{"compound": "NbSi5CGe5", "space_group": "P3m1", "method": "r2SCAN", "crystallographic density Dx [g/cm3]": 4.239, "⟨dNN⟩ [Å]": 2.283, "length of lattice vector a [Å]": 3.758, "lattice parameter c [Å]": 19.49, "average Nb-site bond length (4 nearest neighbors) [Å]": 2.544}
{"compound": "ScGa3Al2N6", "space_group": "C222", "method": "r2SCAN", "crystallographic density Dx [g/cm3]": 4.690, "⟨dNN⟩ [Å]": 1.930, "length of lattice vector a [Å]": 4.497, "b lattice parameter [Å]": 13.63, "lattice parameter c [Å]": 4.531, "average Sc-site bond length (4 nearest neighbors) [Å]": 2.065}
{"compound": "orthorhombic Al₆CuNiAg₂", "space_group": "Amm2", "method": "r2SCAN", "crystallographic density Dx [g/cm3]": 5.575, "⟨dNN⟩ [Å]": 2.611, "length of lattice vector a [Å]": 4.680, "b lattice parameter [Å]": 4.700, "lattice parameter c [Å]": 13.54, "average Ag-site bond length (14 nearest neighbors) [Å]": 2.893}
{"compound": "triclinic ZnCu₂SiS₂Se₂", "space_group": "P1", "method": "r2SCAN", "crystallographic density Dx [g/cm3]": 4.722, "⟨dNN⟩ [Å]": 2.247, "length of lattice vector a [Å]": 5.410, "b lattice parameter [Å]": 5.411, "lattice parameter c [Å]": 6.525, "average Si-site bond length (4 nearest neighbors) [Å]": 2.228}
{"compound": "tetragonal K₂Mg₂SbBi", "space_group": "I4̄m2", "method": "HSE06", "crystallographic density Dx [g/cm3]": 3.852, "⟨dNN⟩ [Å]": 3.175, "length of lattice vector a [Å]": 9.708, "lattice parameter c [Å]": 16.74}
{"compound": "defect chalcopyrite Al₂CdTe₄", "method": "r2SCAN", "crystallographic density Dx [g/cm3]": 4.859, "⟨dNN⟩ [Å]": 2.666, "length of lattice vector a [Å]": 6.244, "lattice parameter c [Å]": 11.87, "average Te-site bond length (3 nearest neighbors) [Å]": 2.707, "experiment": "density = 5.1 g/cm³ (defect chalcopyrite, structure uncertain), a = 6.011, c = 12.21 Å (defect chalcopyrite, 298 K, structure assignment uncertain)"}
{"compound": "tetragonal NiCo₂Mo", "space_group": "P4/mmm", "method": "PBEsol", "crystallographic density Dx [g/cm3]": 10.09, "⟨dNN⟩ [Å]": 2.497, "length of lattice vector a [Å]": 3.601, "lattice parameter c [Å]": 3.461, "average Mo-site bond length (12 nearest neighbors) [Å]": 2.513}
{"compound": "tetragonal AgCa₂", "space_group": "I4/mmm", "method": "r2SCAN", "crystallographic density Dx [g/cm3]": 3.369, "⟨dNN⟩ [Å]": 3.193, "length of lattice vector a [Å]": 3.725, "lattice parameter c [Å]": 13.35, "minimum pair distance r_min around Ag sites [Å]": 3.193}
{"compound": "Hf4NiGa", "space_group": "P4/mcc", "method": "r2SCAN", "crystallographic density Dx [g/cm3]": 12.45, "⟨dNN⟩ [Å]": 2.690, "length of lattice vector a [Å]": 6.543, "lattice parameter c [Å]": 5.249, "average Ni-site bond length (10 nearest neighbors) [Å]": 2.703}
{"compound": "triclinic CrAlCa₂F₁₀", "space_group": "P1̄", "system": "under 6 GPa", "method": "HSE06", "crystallographic density Dx [g/cm3]": 3.414, "⟨dNN⟩ [Å]": 1.872, "shortest bond length from Al to its first coordination sphere [Å]": 1.737, "longest Al–X distance (X = first-shell neighbor) [Å]": 1.854, "relative volume change [%]": -12.06}
{"compound": "triclinic Pb₅CdS₂Se₄", "space_group": "P1", "method": "r2SCAN", "crystallographic density Dx [g/cm3]": 7.609, "⟨dNN⟩ [Å]": 2.859, "length of lattice vector a [Å]": 6.167, "b lattice parameter [Å]": 7.367, "lattice parameter c [Å]": 8.515, "average Pb-site bond length (4 nearest neighbors) [Å]": 3.002}
{"compound": "tetragonal AlIr₂Mn", "space_group": "P4/mmm", "method": "PBEsol", "crystallographic density Dx [g/cm3]": 14.41, "⟨dNN⟩ [Å]": 2.594, "length of lattice vector a [Å]": 4.226, "lattice parameter c [Å]": 3.009, "average Ir-site bond length (12 nearest neighbors) [Å]": 2.725}
{"compound": "GaIn2AlN4", "space_group": "P4/mmm", "method": "r2SCAN", "crystallographic density Dx [g/cm3]": 7.223, "⟨dNN⟩ [Å]": 2.220, "length of lattice vector a [Å]": 4.450, "lattice parameter c [Å]": 4.440, "average Ga-site bond length (6 nearest neighbors) [Å]": 2.223}
{"compound": "orthorhombic ordered Mg₀.₄Cd₀.₆Se₀.₈Te₀.₂", "space_group": "Imm2", "method": "HSE06", "crystallographic density Dx [g/cm3]": 4.719, "⟨dNN⟩ [Å]": 2.645, "length of lattice vector a [Å]": 4.366, "b lattice parameter [Å]": 4.367, "lattice parameter c [Å]": 30.61, "average Cd-site bond length (4 nearest neighbors) [Å]": 2.689}
{"compound": "orthorhombic NiHf₃P", "space_group": "Cmcm", "method": "r2SCAN", "crystallographic density Dx [g/cm3]": 11.22, "⟨dNN⟩ [Å]": 2.536, "length of lattice vector a [Å]": 3.499, "b lattice parameter [Å]": 11.34, "lattice parameter c [Å]": 9.324, "average P-site bond length (6 nearest neighbors) [Å]": 2.524}
{"compound": "trigonal CdBAsO₅", "space_group": "P3₁21", "method": "HSE06", "crystallographic density Dx [g/cm3]": 5.127, "⟨dNN⟩ [Å]": 1.638, "length of lattice vector a [Å]": 6.696, "lattice parameter c [Å]": 6.959, "average Cd-site bond length (10 nearest neighbors) [Å]": 2.613}
{"compound": "rhombohedral Cu₃CoIr₄Sr₈", "space_group": "R3m", "method": "PBEsol", "crystallographic density Dx [g/cm3]": 5.977, "⟨dNN⟩ [Å]": 2.743, "length of lattice vector a [Å]": 8.412, "lattice parameter c [Å]": 23.39, "average Cu-site bond length (3 nearest neighbors) [Å]": 2.457}
{"compound": "orthorhombic InLuO₃", "space_group": "Cmc2₁", "method": "r2SCAN+D3(BJ)", "crystallographic density Dx [g/cm3]": 8.419, "⟨dNN⟩ [Å]": 2.104, "length of lattice vector a [Å]": 3.439, "b lattice parameter [Å]": 13.46, "lattice parameter c [Å]": 5.756, "mean first-shell distance ⟨R⟩ for the O site [Å]": 2.192, "experiment": "InLuO3 (P63cm): density = 8.3 g/cm³"}
{"compound": "Ga3N2Sb", "space_group": "R3", "method": "r2SCAN", "crystallographic density Dx [g/cm3]": 5.622, "⟨dNN⟩ [Å]": 2.044, "length of lattice vector a [Å]": 6.163, "lattice parameter c [Å]": 19.34, "average Sb-site bond length (4 nearest neighbors) [Å]": 2.595}
{"compound": "NaAlZr2O6", "space_group": "Pmm2", "method": "r2SCAN", "crystallographic density Dx [g/cm3]": 4.103, "⟨dNN⟩ [Å]": 1.989, "length of lattice vector a [Å]": 3.568, "b lattice parameter [Å]": 9.206, "lattice parameter c [Å]": 4.047, "average Na-site bond length (8 nearest neighbors) [Å]": 2.607}
{"compound": "PbMgSn2SeS3", "space_group": "Cm", "method": "PBEsol", "crystallographic density Dx [g/cm3]": 5.644, "⟨dNN⟩ [Å]": 2.714, "length of lattice vector a [Å]": 13.36, "b lattice parameter [Å]": 4.035, "lattice parameter c [Å]": 7.160, "β (conventional cell) [degrees]": 100.9}
{"compound": "Co2In3MnS8", "space_group": "R-3m", "method": "r2SCAN", "crystallographic density Dx [g/cm3]": 4.497, "⟨dNN⟩ [Å]": 2.389, "length of lattice vector a [Å]": 7.417, "lattice parameter c [Å]": 17.99, "average Co-site bond length (4 nearest neighbors) [Å]": 2.320}
{"compound": "cubic WCaF₆", "space_group": "Fm3̄m", "method": "r2SCAN", "crystallographic density Dx [g/cm3]": 3.738, "length of lattice vector a [Å]": 8.436}
{"compound": "orthorhombic ScCuBe₂Te₄", "space_group": "Aem2", "method": "HSE06", "crystallographic density Dx [g/cm3]": 5.012, "⟨dNN⟩ [Å]": 2.496, "length of lattice vector a [Å]": 8.552, "b lattice parameter [Å]": 8.495, "lattice parameter c [Å]": 11.62}